Simulation summary

| compound | system | theory | remark | electric quadrupole coupling constant C_Q of the O-17 nucleus [MHz] | quadrupolar asymmetry parameter ηQ |
|---|---|---|---|---|---|
| a-InGaZnO4 (low density, 5.24 g/cc) | O atom (bonded to 2 Ga and 1 Zn; 3.96 Å from the defect) at interstitial H (charge -1; as a hydroxyl; nearest metals Zn at 2.5 Å, In at 2.5 Å, In at 2.6 Å, Zn at 2.6 Å and In at 3.6 Å) | DFT-r2SCAN | such values missed their lab check; a learned potential made the glass; metals trap two of the electrons, and in HSE06 such forms are almost never as stable as charge +1; includes a lasting rearrangement of the glass | 5.52 | 0.48 |